Simulation summary

crystal & theory & remark & hole barrier [eV] \\
\hline
Os3Mn on amorphous Al2O3 & r²SCAN with HSE06 band edges & a learned potential made the glass; doubtful & 3.82 \\
CrRu/a-Al₂O₃ & r²SCAN with HSE06 band edges & a learned potential made the glass; doubtful & 4.14 \\